Simulation summary

Cu<sub>2</sub>AlGaS<sub>4</sub> (space group I-4, tetragonal), biaxially strained by -1% in the (001) plane by PET-OMAD-S (machine-learned potential) -> strain-induced change in total energy 1.020 meV atom⁻¹, half-trace of the in-plane stress tensor (compression negative) -0.906 GPa